r2SCAN meta-GGA predicts that Y2TeS [P63/mmc] has a ρ(300 K) of 36.1 μΩ-cm.